First-principles data

Compound & Space group & Case & Method & Remark & Result \\
\hline
ScTi2Ga4 & I4/mmm & neutral Ga vacancy, 28-atom cell, from the pure elements & MACE-MPA-0 (machine-learned potential) & - & formation energy 2.07 eV \\
HfSSe$_{9}$Sn$_{4}$ & - & Al substituting for Sn (site 2 of 4) in a sheet, Al doping level: 25% & r²SCAN & - & work function 6.36 eV \\
AgMg$_{5}$Zn$_{2}$ & Fmmm, No. 69 & Al substituting for Zn, 1 out of 8 & HSE06 & doubtful: it includes the strain energy of another functional's geometry & substitution energy 0.42 eV \\
Cl$_{2}$HfTe$_{2}$ & C2/m, No. 12 & - & MS-PBEl & doubtful: it includes the strain energy of another functional's geometry & formation energy -1.04 eV/atom \\
Sr$_{5}$Zn$_{2}$(100) slab & C2/c, No. 15 & 9.1 Å thick layer & r²SCAN & - & density of states within about 0.2 eV of the Fermi level 1.210 states/eV per atom \\
La$_{2}$Nb$_{2}$O$_{5}$S$_{2}$ & I4/mmm, No. 139 & - & GGA-PBEsol & - & density of states within about 0.4 eV of the Fermi level 0.354 states/eV per atom \\
TiBi4 & C2/c & Hf substituting for Ti, 1 in 6 & r²SCAN & doubtful: it includes the strain energy of another functional's geometry & substitution energy 0.18 eV \\
BiSbSrZn & C2/m, No. 12 & neutral Sb antisite on the Bi site, 32-atom supercell & r²SCAN & - & mean outward shift of the defect site's first shell of neighbours -0.032 Å; largest shift of a host atom 0.036 Å \\
Co$_{7}$Cu$_{4}$Ni & P3m1, No. 156 & - & r²SCAN & - & lattice constant a 2.478 Å; lattice constant c 24.60 Å \\
BiIn$_{2}$Ni$_{3}$ & P$\bar{6}$m2, No. 187 & - & r²SCAN & - & lattice constant a 5.313 Å; lattice constant c 4.366 Å \\
CsRb4Br5 & I4/mmm & - & HISS+SOC & - & computed smallest direct gap 5.669 eV \\
C$_{8}$Hf$_{7}$Sr & P4/mmm, No. 123 & large pair separation & PET-OMat-S (machine-learned potential) & - & interaction energy of the pair (negative for attraction) 0.474 eV \\
HfPt$_{9}$Zn$_{2}$ & P4/mmm, No. 123 & Au substituting for Pt (site 3 of 4), 1 out of 18 & GGA-PBEsol & - & substitution energy 0.26 eV \\
B$_{2}$Co$_{3}$Sr & P6/mmm, No. 191 & neutral Sr-site vacancy, 36-atom cell, chemical potentials of the pure elements & r²SCAN & - & formation energy -0.34 eV \\
HfInTiZr & Pmmm, No. 47 & - & GGA-PBEsol & - & volume 19.9 Å³/atom \\
S$_{5}$SeSn$_{4}$Te$_{2}$ & Pm, No. 6 & O substituting for S (site 3 of 5), 1 out of 10 & r2SCAN+D3(BJ)+SOC & - & density of states within about 0.4 eV of the Fermi level 0.198 states/eV per atom \\